Relaxed structures from a DFT study of a Ga vacancy near the interface of Al2O3 on As-terminated In0.5Ga0.5As(001)

They can include metastable forms and reference structures, such as a clean host or a free molecule. Learned potentials proposed many of the starting structures, and made any amorphous part.

A periodic cell (Al58As56Ga23H4In24O81, charge +1), relaxed in r2SCAN:
246
Lattice="11.849 0 0 0 11.7451 0 -0.5169 -0.4714 31.2563" pbc="T T T"
As 4.154 4.674 0.214
As 0.955 0.719 0.254
As 7.966 2.066 0.255
As 8.147 7.729 0.279
As 10.669 4.831 0.421
H 5.257 5.704 0.41
As 0.69 6.499 0.512
As 3.493 9.343 0.648
As 9.632 9.692 0.651
In -0.023 2.749 1.572
In 5.821 8.706 1.557
Ga 2.681 11.452 1.63
In 5.759 2.919 1.714
Ga 8.552 0 1.752
Ga 2.644 5.691 1.9
Ga 9.036 5.93 1.888
In 11.722 8.609 1.905
As 4.133 1.292 3.047
As 10.117 1.381 3.12
As 7.428 4.402 3.149
As 4.209 7.157 3.172
As 7.289 10.158 3.208
As 1.442 4.106 3.309
As 1.433 10.112 3.341
As 10.172 7.278 3.541
Ga 8.747 2.821 4.607
In 5.701 11.639 4.648
Ga 2.868 2.725 4.696
In 5.723 5.693 4.699
Ga 2.847 8.581 4.68
In 11.632 11.635 4.678
In -0.079 5.644 4.792
Ga 8.684 8.753 4.772
As 7.356 1.359 6.084
As 7.31 7.206 6.149
As 4.171 10.088 6.123
As 1.483 1.274 6.156
As 4.198 4.184 6.201
As 10.131 4.201 6.209
As 1.5 7.149 6.236
As 10.08 10.185 6.199
Ga 8.722 5.74 7.547
Ga 8.701 -0.089 7.579
In 5.759 8.68 7.647
In 11.704 8.678 7.62
Ga 2.899 11.574 7.612
In 5.694 2.625 7.669
In -0.053 2.743 7.693
Ga 2.84 5.644 7.672
As 7.374 4.2 9.001
As 10.003 7.259 9.037
As 3.992 1.362 9.148
As 10.069 1.351 9.07
As 4.109 7.182 9.139
As 1.46 10.155 9.079
As 7.348 10.208 9.072
As 1.439 4.324 9.292
In 6.069 5.994 10.288
In 5.67 -0.091 10.453
In -0.086 -0.022 10.495
Ga 8.773 2.858 10.535
In 11.544 5.831 10.537
Ga 8.745 8.812 10.533
Ga 2.735 8.678 10.598
As 2.83 3.511 11.238
As 7.355 1.387 11.918
As 1.42 1.599 12.033
As 1.282 7.252 12.004
As 7.384 7.32 12.049
As 4.199 10.102 11.97
As 10.136 10.282 12.009
As 10.1 4.239 12.057
Ga 2.824 -0.069 13.235
Ga 2.403 5.393 13.204
Ga 8.697 5.724 13.397
Ga 8.729 -0.013 13.455
In 11.609 8.728 13.514
In 5.671 8.624 13.597
In 11.597 2.791 13.701
In 6.106 2.633 13.798
As 3.904 6.931 14.682
As 1.423 10.328 14.73
As 4.097 1.347 14.767
As 7.367 10.277 14.848
As 9.952 7.181 14.874
As 7.367 4.492 15.108
As 10.046 1.318 15.181
As 1.306 4.264 15.191
Ga 2.837 8.784 16.043
In 5.588 -0.182 16.346
Ga 8.735 8.805 16.299
Ga 2.731 2.583 16.444
In 5.406 5.755 16.501
In 11.477 5.821 16.514
In -0.09 -0.23 16.596
Ga 8.697 2.94 16.554
As 0.756 8.012 17.417
As 6.53 7.967 17.461
H 8.371 0.322 17.746
As 2.12 0.582 17.746
As 4.55 3.565 17.722
As 4.578 9.551 17.706
As 7.269 1.365 17.802
As 10.63 9.478 17.891
As 9.966 4.528 18.267
H 1.165 7.785 18.859
Al 3.009 3.973 19.431
O 9.617 -0.222 19.725
O 1.403 4.685 19.75
O 6.854 5.929 19.808
O -0.006 1.983 19.942
Al -0.165 3.768 19.869
Al 6.887 7.875 19.878
Al 1.568 1.072 20.044
Al 8.605 5.736 19.977
O 6.922 9.66 20.14
Al 7.455 1.764 20.241
O 4.561 0.353 20.307
O 8.753 7.514 20.384
Al 10.405 1.072 20.496
O 9.131 2.355 20.522
O 2.757 2.485 20.544
Al 8.348 10.682 20.496
O 3.812 5.182 20.556
O 6.065 2.801 20.72
Al 5.675 10.866 20.711
Al 4.472 1.958 20.786
Al 5.459 5.781 20.872
O 7.169 0.181 21.01
Al 2.124 5.859 21.04
O 5.437 7.553 21.07
O 1.146 -0.101 21.255
O 2.629 7.537 21.407
O 11.142 3.886 21.593
O 8.725 4.981 21.601
O 0.379 6.411 21.597
Al 9.845 8.257 21.649
O -0.305 8.915 21.833
O 9.126 9.882 21.865
Al 9.33 3.348 22.018
Al 4.131 8.343 22.02
O 4.749 10.056 22.045
O 10.506 0.764 22.274
O 6.223 5.156 22.397
Al 1.078 7.876 22.386
Al 0.66 10.427 22.355
O 4.37 2.677 22.502
Al 6.153 3.355 22.465
O 1.979 4.79 22.509
O 7.78 2.577 22.634
Al 0.174 5.016 22.635
Al 2.712 3.258 22.854
Al 7.912 5.921 22.925
O 9.289 7.176 22.979
O 1.943 9.419 23.025
Al 9.735 10.857 23.212
Al 11.405 1.863 23.35
O 1.239 2.442 23.342
Al 4.793 10.992 23.61
O 5.887 0.769 23.731
O 10.092 3.021 23.678
O 4.103 7.73 23.72
O 11.415 10.744 23.807
O 8.477 0.039 24.008
Al 7.475 1.494 24.006
O 3.537 0.526 24.143
O 1.229 7.323 24.089
O 7.092 7.09 24.215
O 6.098 3.171 24.308
O 11.444 5.186 24.325
O 8.302 4.871 24.387
O 6.143 10.04 24.393
Al 4.64 1.947 24.458
O 9.065 9.456 24.519
Al 8.817 7.733 24.618
Al 2.581 8.584 24.568
O 3.229 3.316 24.655
Al 5.399 7.199 24.787
Al 9.951 4.315 24.91
O 3.771 9.974 24.864
O -0.056 1.399 25.029
Al 7.732 10.467 24.978
Al 6.677 4.628 25.124
Al 1.501 2.38 25.253
O 5.122 5.495 25.282
Al 0.813 6.111 25.325
Al -0.141 -0.298 25.4
Al 3.021 -0.297 25.693
O 7.897 1.671 25.804
Al 3.612 4.633 25.841
O 2.468 5.9 25.944
O 1.353 10.738 25.938
O 9.579 6.975 25.953
Al 5.334 9.855 26.012
O 2.458 1.3 26.307
O 4.949 1.968 26.275
O 0.967 3.674 26.273
O 5.34 8.095 26.323
O 2.24 8.436 26.328
O 10.307 0.022 26.485
O 9.856 3.462 26.451
Al 9.535 1.664 26.595
O 7.13 10.256 26.613
Al 6.564 2.321 26.784
O 6.821 4.086 26.766
O 0.298 6.714 26.914
O 4.423 11.113 26.894
Al 10.584 7.549 27.255
O 11.151 9.246 27.274
Al 1.143 9.551 27.352
O 3.52 3.854 27.469
Al 2.148 6.979 27.487
Al 3.505 2.034 27.558
Al 1.103 3.65 28.007
Al 10.632 10.819 28.002
Al 5.216 7.612 28.056
O 3.843 6.518 28.25
Al 9.698 3.7 28.305
Al 7.705 10.008 28.278
O 9.388 1.922 28.367
O 6.909 2.015 28.447
Al 6.765 4.841 28.362
O 6.6 6.577 28.438
O 8.424 8.453 28.378
O 0.473 11.129 28.384
O 1.862 2.127 28.643
O 11.353 4.096 28.706
O 1.688 5.29 28.716
O 1.781 8.441 28.671
O 9.062 11.105 28.744
Al 4.761 11.214 28.662
O 8.473 4.903 28.773
O 10.35 6.749 28.846
O 4.713 9.151 28.79
O 4.465 1.333 28.916
Al 3.626 4.887 28.993
O 6.557 11.163 29.028
Al 8.452 6.85 29.111
Al 8.013 0.798 29.219
O 5.435 4.092 29.23
O 2.985 11.031 29.198
Al 1.562 0.45 29.367
Al -0.082 5.727 29.366
Al 3.07 9.268 29.594
Al 5.678 2.351 29.721
H 9.552 9.406 30.48

A periodic cell (Al58As56Ga23H4In24O81, charge +1), relaxed in r2SCAN:
246
Lattice="11.849 0 0 0 11.7451 0 -0.5169 -0.4714 31.2563" pbc="T T T"
As 7.931 2.057 0.243
As 4.131 4.705 0.214
As 0.943 0.724 0.25
As 8.127 7.725 0.27
As 10.629 4.814 0.414
H 5.229 5.739 0.417
As 0.65 6.481 0.488
As 3.523 9.407 0.669
As 9.6 9.693 0.659
In 11.791 2.741 1.591
In 5.841 8.735 1.558
In 5.722 2.943 1.688
Ga 2.658 11.492 1.668
Ga 8.513 0.004 1.756
Ga 2.594 5.693 1.898
Ga 9.006 5.926 1.886
In 11.69 8.591 1.894
As 4.112 1.32 3.056
As 10.053 1.392 3.143
As 7.38 4.419 3.14
As 4.137 7.213 3.166
As 7.255 10.181 3.249
As 1.403 4.107 3.322
As 1.372 10.125 3.332
As 10.131 7.283 3.54
Ga 8.671 2.841 4.631
Ga 2.831 2.724 4.721
In 5.704 5.745 4.691
Ga 2.792 8.638 4.712
In 11.566 11.632 4.69
In 5.65 11.667 4.682
In 11.708 5.635 4.809
Ga 8.65 8.757 4.8
As 7.289 1.377 6.135
As 1.401 1.29 6.151
As 4.152 4.237 6.177
As 10.014 4.233 6.21
As 1.437 7.176 6.208
As 7.27 7.23 6.182
As 4.119 10.148 6.171
As 10.022 10.197 6.231
Ga 8.666 -0.057 7.647
In 11.65 8.67 7.645
In 5.693 2.774 7.726
In 11.718 2.815 7.676
Ga 2.774 5.686 7.68
Ga 8.642 5.747 7.65
In 5.704 8.699 7.686
Ga 2.753 11.598 7.671
As 10.076 1.339 9.092
As 7.276 4.31 9.134
As 4.137 7.17 9.107
As 10.033 7.207 9.095
As 1.379 10.136 9.114
As 7.311 10.204 9.095
As 3.968 1.392 9.165
As 1.52 4.185 9.168
Ga 8.713 2.834 10.515
In 11.665 5.685 10.546
Ga 2.753 8.636 10.544
In -0.138 -0.067 10.637
In 5.686 -0.052 10.588
Ga 8.679 8.729 10.598
In 5.619 5.677 10.714
As 1.548 1.512 11.823
As 3.916 4.089 11.887
As 7.332 1.443 12.006
As 10.085 4.215 12.032
As 1.38 7.173 12.006
As 7.303 7.228 11.997
As 4.171 10.071 11.981
As 10.074 10.192 12.038
Ga 2.764 -0.083 13.242
Ga 2.765 5.635 13.425
Ga 8.663 5.727 13.404
Ga 8.748 0.017 13.472
In -0.097 2.764 13.512
In 5.725 2.959 13.479
In -0.19 8.673 13.505
In 5.759 8.658 13.591
As 4.142 1.284 14.74
As 1.449 10.274 14.782
As 4.006 7.134 14.905
As 9.979 7.151 14.865
As 7.421 10.293 14.874
As 7.32 4.432 15.031
As 10.149 1.366 15.095
As 1.401 4.259 15.088
Ga 2.873 8.88 16.247
In 5.624 -0.163 16.342
Ga 8.781 8.796 16.306
Ga 2.781 2.553 16.364
Ga 8.716 2.954 16.439
In 11.547 5.78 16.458
In -0.091 -0.209 16.586
In 5.522 5.744 16.555
As 0.774 7.99 17.457
As 6.591 7.991 17.499
H 8.432 0.333 17.711
As 2.13 0.605 17.747
As 7.337 1.382 17.739
As 4.556 3.535 17.722
As 4.678 9.629 17.838
As 10.655 9.485 17.895
As 10.001 4.523 18.229
H 1.115 7.731 18.912
Al 3.015 3.96 19.424
O 9.614 -0.24 19.726
O 1.413 4.673 19.743
O 6.884 5.905 19.81
O 0.004 1.965 19.945
Al -0.158 3.753 19.851
Al 6.924 7.852 19.898
Al 8.64 5.718 19.962
Al 1.581 1.06 20.058
Al 7.467 1.756 20.176
O 6.945 9.624 20.179
O 4.523 0.356 20.305
O 8.782 7.493 20.388
Al 10.408 1.056 20.483
O 9.138 2.341 20.507
Al 8.34 10.676 20.504
O 2.753 2.499 20.617
O 3.827 5.166 20.551
Al 5.635 10.831 20.62
O 6.094 2.8 20.698
Al 4.497 1.965 20.762
O 7.135 0.178 20.935
Al 5.481 5.753 20.864
Al 2.136 5.845 21.034
O 5.459 7.521 21.075
O 1.154 -0.115 21.262
O 2.64 7.522 21.405
O 11.153 3.867 21.58
O 8.747 4.965 21.591
O 0.391 6.396 21.594
Al 9.855 8.249 21.65
O -0.296 8.9 21.834
O 9.137 9.876 21.868
Al 9.341 3.329 22.003
Al 4.15 8.321 22.005
O 4.744 10.04 22.011
O 10.507 0.745 22.265
O 6.244 5.135 22.395
Al 1.087 7.858 22.386
Al 0.667 10.409 22.355
O 4.41 2.658 22.494
Al 6.181 3.335 22.452
O 1.99 4.767 22.496
O 7.799 2.559 22.634
Al 0.187 4.994 22.621
Al 2.717 3.208 22.758
Al 7.93 5.903 22.911
O 9.297 7.165 22.979
O 1.943 9.402 23.03
Al 9.748 10.857 23.203
Al 11.416 1.845 23.33
O 1.248 2.416 23.31
Al 4.802 10.976 23.574
O 5.899 0.747 23.734
O 10.105 3.003 23.665
O 4.112 7.719 23.713
O 11.424 10.736 23.806
O 8.484 0.024 24.001
Al 7.483 1.48 24
O 3.542 0.511 24.118
O 1.239 7.301 24.09
O 7.1 7.067 24.218
O 6.118 3.152 24.306
O -0.396 5.168 24.313
Al 4.644 1.937 24.428
O 8.317 4.857 24.378
O 6.144 10.01 24.369
O 9.071 9.44 24.523
O 3.229 3.295 24.618
Al 8.821 7.718 24.614
Al 2.59 8.567 24.559
Al 5.406 7.185 24.778
O 3.776 9.964 24.85
Al 9.962 4.295 24.891
O -0.042 1.399 25.017
Al 7.729 10.448 24.954
Al 6.686 4.623 25.103
Al 1.524 2.381 25.213
O 5.126 5.48 25.266
Al 0.826 6.078 25.317
Al -0.126 -0.295 25.391
Al 3.026 -0.305 25.67
O 7.91 1.659 25.797
Al 3.615 4.61 25.805
O 2.484 5.89 25.938
O 1.359 10.731 25.94
O 9.58 6.963 25.953
Al 5.33 9.845 25.987
O 0.983 3.673 26.247
O 2.46 1.292 26.284
O 4.95 1.953 26.256
O 5.341 8.086 26.316
O 2.247 8.428 26.324
O 9.867 3.451 26.44
O 10.326 0.018 26.482
Al 9.544 1.654 26.583
O 7.123 10.256 26.594
Al 6.566 2.315 26.754
O 6.824 4.08 26.751
O 0.31 6.689 26.914
O 4.415 11.093 26.889
Al 10.599 7.535 27.236
O 11.158 9.232 27.271
Al 1.149 9.54 27.344
O 3.526 3.841 27.448
Al 3.511 2.022 27.529
Al 2.163 6.968 27.47
Al 1.106 3.635 27.983
Al 5.221 7.603 28.046
Al 10.636 10.807 27.991
O 3.847 6.511 28.248
Al 9.698 3.695 28.286
Al 6.762 4.825 28.349
Al 7.698 10.009 28.258
O 9.388 1.918 28.359
O 6.907 2.01 28.424
O 6.601 6.562 28.429
O 8.402 8.453 28.383
O 0.475 11.111 28.39
O 1.859 2.113 28.626
O 11.355 4.09 28.689
O 1.695 5.271 28.704
O 1.785 8.425 28.67
O 9.061 11.1 28.728
Al 4.758 11.203 28.651
O 8.472 4.894 28.763
O 10.345 6.744 28.829
O 4.714 9.134 28.799
O 4.457 1.321 28.899
Al 3.625 4.874 28.971
O 6.554 11.161 29.015
Al 8.445 6.841 29.083
Al 8.013 0.797 29.196
O 5.429 4.081 29.225
O 2.987 11.016 29.211
Al -0.073 5.726 29.324
Al 1.564 0.441 29.357
Al 3.072 9.25 29.588
Al 5.675 2.335 29.693
H 9.495 9.434 30.485

A periodic cell (Al58As56Ga23H4In24O81, charge +2, net moment 1 μB), relaxed in r2SCAN:
246
Lattice="11.849 0 0 0 11.7451 0 -0.5169 -0.4714 31.2563" pbc="T T T"
As 7.935 2.081 0.229
As 4.142 4.742 0.221
As 0.943 0.785 0.264
As 8.154 7.745 0.29
As 10.674 4.905 0.415
H 5.231 5.793 0.38
As 0.691 6.568 0.462
As 9.601 9.738 0.65
As 4.002 9.966 0.653
In 11.821 2.838 1.585
In 5.764 3.025 1.679
In 5.992 8.685 1.714
Ga 8.54 0.059 1.756
Ga 2.645 11.711 1.759
Ga 2.606 5.745 1.881
Ga 9.06 5.992 1.909
In 11.699 8.661 1.876
As 4.175 1.443 3.106
As 10.103 1.455 3.113
As 7.433 4.481 3.123
As 4.13 7.303 3.143
As 1.419 4.208 3.345
As 1.432 10.179 3.288
As 7.33 10.268 3.313
As 10.18 7.365 3.552
Ga 8.734 2.901 4.61
In 5.766 5.847 4.636
In 5.694 0.005 4.721
In 11.628 -0.043 4.661
Ga 2.871 2.839 4.721
Ga 2.826 8.75 4.734
Ga 8.734 8.845 4.838
In 11.764 5.764 4.851
As 1.454 1.37 6.142
As 7.394 1.435 6.136
As 4.216 4.349 6.133
As 10.075 4.302 6.191
As 7.317 7.319 6.166
As 4.133 10.26 6.213
As 1.469 7.335 6.263
As 10.123 10.277 6.255
In 11.686 2.801 7.636
In 5.831 2.928 7.607
Ga 2.879 5.828 7.593
Ga 8.716 5.839 7.597
Ga 2.731 -0.069 7.707
Ga 8.762 -0.007 7.677
In 5.756 8.794 7.66
In -0.118 8.859 7.785
As 1.492 4.343 9.038
As 4.199 1.455 9.086
As 7.376 4.387 9.089
As 4.146 7.296 9.081
As 10.089 7.27 9.089
As 7.364 10.262 9.101
As 10.164 1.361 9.188
As 1.38 10.398 9.352
Ga 8.749 2.882 10.489
In 5.73 5.822 10.528
In 5.795 -0.035 10.629
As 2.683 2.779 10.572
In 11.623 5.716 10.56
Ga 2.728 8.685 10.554
Ga 8.727 8.767 10.565
In -0.051 0.297 11.068
As 4.266 10.021 11.944
As 7.439 1.432 12.024
As 10.113 4.175 12.045
As 4.15 4.264 11.959
As 1.37 7.177 11.993
As 7.353 7.229 11.994
As 10.107 10.215 12.033
In -0.158 2.377 13.278
Ga 2.615 5.598 13.445
Ga 8.663 5.662 13.395
Ga 8.755 -0.075 13.519
In 5.804 2.812 13.504
In 11.592 8.606 13.465
In 5.789 8.571 13.623
Ga 3.038 11.239 13.582
As 4.116 1.26 14.768
As 1.349 10.159 14.841
As 1.282 4.025 14.903
As 3.988 7.037 14.873
As 9.931 7.105 14.858
As 7.384 10.243 14.914
As 7.296 4.387 15.029
As 10.121 1.292 15.143
In 11.491 5.63 16.35
Ga 2.819 8.739 16.264
Ga 8.753 8.731 16.327
In 5.591 -0.231 16.394
Ga 2.69 2.502 16.376
Ga 8.687 2.894 16.456
In 5.488 5.679 16.56
In -0.137 11.468 16.664
As 0.732 7.815 17.431
As 6.546 7.927 17.499
H 8.371 0.29 17.729
As 4.487 3.49 17.692
As 2.102 0.541 17.757
As 7.281 1.346 17.763
As 4.613 9.537 17.829
As 10.652 9.35 17.919
As 9.968 4.459 18.212
H 1.073 7.511 18.877
Al 2.984 3.919 19.429
O 9.601 -0.296 19.708
O 1.38 4.628 19.745
Al -0.187 3.704 19.846
O 6.849 5.865 19.807
O -0.022 1.917 19.945
Al 6.89 7.813 19.901
Al 8.606 5.677 19.95
Al 1.556 1.017 20.064
Al 7.434 1.718 20.203
O 6.915 9.59 20.166
O 4.516 0.305 20.302
O 8.749 7.451 20.382
Al 10.381 1.005 20.479
O 9.113 2.291 20.501
O 3.798 5.127 20.545
Al 8.323 10.63 20.497
O 2.732 2.452 20.609
O 6.051 2.76 20.698
Al 5.629 10.795 20.66
Al 4.465 1.909 20.777
Al 5.449 5.717 20.866
O 7.128 0.133 20.958
Al 2.105 5.809 21.035
O 5.431 7.485 21.082
O 1.142 -0.16 21.271
O 2.613 7.481 21.42
O 11.121 3.831 21.569
O 8.716 4.922 21.578
O 0.362 6.361 21.6
Al 9.835 8.204 21.644
O -0.319 8.86 21.849
O 9.113 9.829 21.863
Al 9.315 3.287 21.993
Al 4.121 8.282 22.02
O 4.721 10 22.027
O 10.484 0.694 22.258
O 6.215 5.098 22.393
Al 1.061 7.814 22.409
Al 0.647 10.368 22.365
O 4.378 2.612 22.502
Al 6.148 3.299 22.453
O 1.959 4.725 22.493
O 7.765 2.516 22.617
Al 0.156 4.953 22.616
Al 2.688 3.172 22.769
Al 7.905 5.864 22.901
O 9.271 7.123 22.973
O 1.916 9.358 23.053
Al 9.723 10.805 23.206
Al 11.387 1.795 23.33
O 1.219 2.373 23.313
Al 4.772 10.935 23.591
O 5.872 0.708 23.737
O 10.075 2.955 23.653
O 4.084 7.684 23.728
O 11.401 10.705 23.815
O 8.459 -0.018 23.998
Al 7.46 1.437 23.99
O 3.516 0.472 24.127
O 1.214 7.253 24.114
O 7.077 7.024 24.219
O 6.093 3.118 24.304
O 11.423 5.125 24.308
Al 4.618 1.9 24.428
O 8.295 4.816 24.364
O 6.117 9.97 24.378
O 9.044 9.401 24.52
O 3.201 3.266 24.619
Al 8.796 7.678 24.608
Al 2.561 8.522 24.584
Al 5.385 7.154 24.783
Al 9.935 4.25 24.875
O 3.746 9.926 24.87
O -0.076 1.373 25.028
Al 7.704 10.412 24.958
Al 6.665 4.595 25.095
Al 1.493 2.356 25.213
O 5.105 5.448 25.267
Al 0.806 6.007 25.332
Al -0.151 -0.327 25.398
Al 2.997 -0.336 25.68
O 7.89 1.628 25.786
Al 3.597 4.581 25.803
O 2.475 5.868 25.95
O 9.553 6.933 25.954
Al 5.306 9.814 25.998
O 1.33 10.706 25.966
O 0.962 3.673 26.231
O 2.432 1.269 26.283
O 4.924 1.928 26.257
O 5.325 8.053 26.324
O 9.848 3.417 26.428
O 2.217 8.402 26.361
O 10.296 -0.021 26.483
Al 9.524 1.62 26.573
O 7.097 10.234 26.6
Al 6.547 2.289 26.738
O 6.81 4.053 26.744
O 0.288 6.642 26.928
O 4.396 11.073 26.893
Al 10.582 7.5 27.228
O 11.136 9.197 27.284
O 3.503 3.816 27.447
Al 1.12 9.515 27.371
Al 3.488 1.999 27.524
Al 2.141 6.928 27.485
Al 1.085 3.622 27.973
Al 5.207 7.57 28.049
Al 10.6 10.773 27.992
O 9.367 1.893 28.35
Al 9.678 3.67 28.264
Al 6.746 4.79 28.345
O 3.829 6.487 28.264
Al 7.663 9.992 28.267
O 6.883 1.981 28.409
O 6.583 6.527 28.442
O 8.356 8.435 28.399
O 0.431 11.083 28.42
O 1.83 2.098 28.613
Al 4.736 11.196 28.65
O 11.332 4.071 28.678
O 1.678 5.247 28.705
O 1.757 8.391 28.718
O 9.03 11.079 28.733
O 8.453 4.861 28.766
O 10.309 6.725 28.825
O 4.688 9.1 28.8
O 4.426 1.302 28.906
Al 3.611 4.845 28.969
O 6.523 11.145 29.026
Al 8.419 6.817 29.073
Al 7.997 0.784 29.188
O 5.407 4.05 29.219
O 2.946 10.995 29.178
Al 1.531 0.435 29.347
Al -0.104 5.709 29.312
Al 3.053 9.237 29.567
Al 5.661 2.308 29.681
H 9.485 9.458 30.47

A periodic cell (Al58As56Ga23H4In24O81, charge +2, net moment 1 μB), relaxed in r2SCAN:
246
Lattice="11.849 0 0 0 11.7451 0 -0.5169 -0.4714 31.2563" pbc="T T T"
As 7.941 2.04 0.248
As 4.119 4.646 0.201
As 0.936 0.702 0.251
As 8.154 7.678 0.286
As 10.631 4.784 0.403
H 5.208 5.685 0.422
As 0.645 6.455 0.464
As 9.597 9.668 0.657
As 3.999 9.895 0.658
In 11.788 2.727 1.58
In 5.737 2.915 1.684
In 5.968 8.573 1.711
Ga 8.517 -0.024 1.751
Ga 2.618 11.616 1.764
Ga 2.573 5.63 1.866
Ga 9.036 5.889 1.901
In 11.672 8.546 1.885
As 4.156 1.32 3.122
As 10.069 1.36 3.119
As 7.389 4.391 3.122
As 4.115 7.169 3.127
As 1.402 4.077 3.328
As 1.421 10.054 3.287
As 7.313 10.159 3.298
As 10.154 7.248 3.561
Ga 8.681 2.803 4.602
In 11.59 11.572 4.63
Ga 2.863 2.736 4.725
In 5.722 5.726 4.666
Ga 2.821 8.603 4.722
In 5.657 11.584 4.729
In 11.731 5.607 4.83
Ga 8.688 8.724 4.836
As 1.431 1.235 6.096
As 7.314 1.336 6.112
As 4.188 4.227 6.179
As 10.007 4.198 6.189
As 1.493 7.127 6.227
As 7.279 7.2 6.19
As 4.158 10.036 6.237
As 10.085 10.158 6.233
In 11.642 2.668 7.555
Ga 8.644 5.715 7.642
In 11.687 8.611 7.641
Ga 2.717 11.504 7.602
Ga 8.663 11.617 7.604
In 5.791 2.802 7.668
Ga 2.859 5.678 7.696
In 5.706 8.534 7.805
As 4.096 1.27 9.047
As 1.379 4.169 9.043
As 10.05 1.283 9.065
As 10.05 7.171 9.091
As 1.446 10.049 9.125
As 7.318 10.161 9.09
As 7.298 4.301 9.174
As 4.212 6.946 9.331
Ga 8.724 2.798 10.489
As 2.889 2.86 10.54
In 11.655 11.557 10.498
In 5.781 -0.102 10.617
In 11.607 5.646 10.566
Ga 2.851 8.588 10.583
Ga 8.688 8.694 10.562
In 5.644 5.332 11.04
As 1.375 1.41 11.886
As 7.346 1.479 12.019
As 1.343 7.179 11.986
As 7.294 7.215 11.981
As 4.196 10.098 11.997
As 10.059 10.195 12.03
As 10.019 4.229 12.054
In 5.76 3.267 13.222
Ga 2.854 -0.035 13.273
Ga 8.673 5.814 13.442
Ga 8.764 0.057 13.469
In -0.168 2.867 13.549
In -0.187 8.741 13.518
In 5.826 8.713 13.553
Ga 2.368 6.041 13.845
As 4.198 1.531 14.591
As 1.459 10.359 14.761
As 9.992 7.235 14.897
As 7.438 10.353 14.872
As 7.325 4.498 15.038
As 4.077 7.239 14.968
As 10.152 1.404 15.108
As 1.32 4.296 15.189
In 5.638 -0.006 16.231
Ga 8.797 8.882 16.335
Ga 2.88 9.011 16.271
Ga 2.853 2.605 16.368
Ga 8.699 2.99 16.432
In -0.06 -0.154 16.586
In 5.568 5.795 16.607
In 11.483 5.886 16.562
As 0.801 8.075 17.485
As 6.591 8.087 17.499
H 8.408 0.369 17.691
As 2.165 0.666 17.726
As 7.329 1.435 17.74
As 4.583 3.599 17.74
As 4.714 9.787 17.79
As 10.682 9.562 17.927
As 9.982 4.533 18.253
H 1.156 7.827 18.937
Al 3.012 3.987 19.434
O 9.587 -0.21 19.719
O 1.406 4.694 19.746
O 6.869 5.94 19.803
O 0.005 1.976 19.933
Al -0.158 3.767 19.858
Al 6.909 7.882 19.905
Al 8.625 5.745 19.97
Al 1.592 1.083 20.051
Al 7.46 1.784 20.185
O 6.927 9.648 20.197
O 4.497 0.374 20.319
O 8.771 7.518 20.387
Al 10.403 1.074 20.477
O 9.135 2.364 20.503
Al 8.323 10.701 20.512
O 2.751 2.523 20.616
O 3.818 5.188 20.563
Al 5.619 10.856 20.63
O 6.078 2.822 20.7
Al 4.488 1.98 20.782
O 7.117 0.206 20.934
Al 5.471 5.778 20.869
Al 2.125 5.864 21.047
O 5.442 7.545 21.077
O 1.161 -0.111 21.238
O 2.625 7.54 21.417
O 11.148 3.878 21.583
O 8.736 4.983 21.593
O 0.379 6.412 21.608
Al 9.849 8.269 21.651
O -0.301 8.917 21.839
O 9.133 9.897 21.864
Al 9.335 3.345 22.003
Al 4.134 8.338 22.018
O 4.728 10.056 22.016
O 10.508 0.76 22.256
Al 0.671 10.426 22.348
O 6.237 5.155 22.396
Al 1.074 7.872 22.405
O 4.402 2.674 22.505
Al 6.173 3.356 22.455
O 1.978 4.781 22.506
O 7.789 2.573 22.626
Al 0.176 5.007 22.629
Al 2.709 3.225 22.769
Al 7.923 5.921 22.918
O 9.292 7.181 22.978
O 1.934 9.414 23.046
Al 9.749 10.871 23.202
Al 11.408 1.857 23.333
O 1.243 2.422 23.314
Al 4.794 10.986 23.579
O 5.892 0.757 23.73
O 10.095 3.013 23.665
O 4.101 7.728 23.723
O 11.427 10.76 23.801
O 8.479 0.037 23.993
Al 7.476 1.491 23.994
O 3.536 0.517 24.124
O 1.227 7.314 24.114
O 7.097 7.084 24.218
O 6.114 3.16 24.307
O 11.444 5.176 24.322
Al 4.639 1.944 24.429
O 8.31 4.869 24.381
O 6.138 10.022 24.37
O 9.072 9.456 24.522
O 3.223 3.304 24.624
Al 8.819 7.735 24.613
Al 2.58 8.575 24.578
Al 5.403 7.194 24.777
Al 9.953 4.302 24.893
O 3.769 9.969 24.861
O -0.053 1.414 25.024
Al 7.726 10.462 24.951
Al 6.683 4.628 25.11
Al 1.518 2.391 25.215
O 5.125 5.489 25.27
Al 0.821 6.073 25.332
Al -0.127 -0.285 25.391
Al 3.019 -0.3 25.675
O 7.905 1.661 25.795
Al 3.614 4.619 25.807
O 2.486 5.902 25.948
O 9.577 6.976 25.952
Al 5.329 9.852 25.988
O 1.351 10.735 25.951
O 0.984 3.691 26.245
O 2.451 1.299 26.287
O 4.947 1.955 26.258
O 5.34 8.092 26.318
O 9.861 3.454 26.439
O 2.244 8.436 26.357
O 10.322 0.017 26.481
Al 9.543 1.656 26.576
O 7.122 10.262 26.593
Al 6.564 2.313 26.755
O 6.819 4.078 26.754
O 0.306 6.682 26.938
O 4.413 11.1 26.892
Al 10.593 7.54 27.238
O 11.156 9.232 27.284
O 3.527 3.844 27.447
Al 1.141 9.547 27.362
Al 3.511 2.025 27.526
Al 2.164 6.962 27.484
Al 1.105 3.639 27.981
Al 5.226 7.598 28.041
Al 10.627 10.81 27.989
Al 9.696 3.693 28.283
O 3.848 6.513 28.265
Al 7.691 10.012 28.257
O 9.385 1.915 28.355
O 6.902 2.013 28.428
Al 6.761 4.817 28.352
O 6.601 6.554 28.427
O 8.382 8.454 28.395
O 0.464 11.114 28.402
O 1.854 2.117 28.628
Al 4.759 11.217 28.648
O 11.353 4.095 28.681
O 1.699 5.273 28.703
O 1.775 8.418 28.711
O 9.056 11.098 28.732
O 8.47 4.89 28.765
O 10.33 6.748 28.828
O 4.71 9.125 28.798
O 4.45 1.324 28.904
Al 3.629 4.867 28.97
O 6.548 11.165 29.015
Al 8.435 6.833 29.071
Al 8.013 0.798 29.192
O 5.427 4.081 29.232
O 2.976 11.015 29.195
Al -0.074 5.736 29.291
Al 1.557 0.45 29.355
Al 3.076 9.254 29.565
Al 5.671 2.335 29.697
H 9.485 9.393 30.478
